Q: What does GGA-PBEsol give for cubic cesium manganese trichloride?
A: The maximum local spin moment is 4.336 μB.

Q: What does rev-vdW-DF2 give for a freestanding sheet of VOF2 (vanadyl difluoride) (space group No. 44) (1 layer)?
A: The maximum local spin moment is 1.025 μB.

Task: estimate the r²SCAN result for Ca-site Re (Re_Ca) in CaO (calcia) (1 in 16) (remark: doubtful: differences from other cells or methods may come from unequal k-meshes, smearings or other settings).
Answer: maximum local spin moment 0.725 μB

Q: What does r2SCAN+rVV10 give for weberite Na2NiGaF7 (remark: not the ground state)?
A: The maximum local spin moment is 1.758 μB.